Calculated properties

Task: estimate the PBEsol result for InAlGa2S6 (Cm, no. 8) (remark: without LO-TO splitting).
Answer: highest optical phonon frequency at Γ 387 1/cm

Q: What does optPBE-vdW give for GeO (Imm2, no. 44) (under 4 GPa pressure) (remark: without LO-TO splitting)?
A: The highest optical phonon frequency at Γ is 535 1/cm.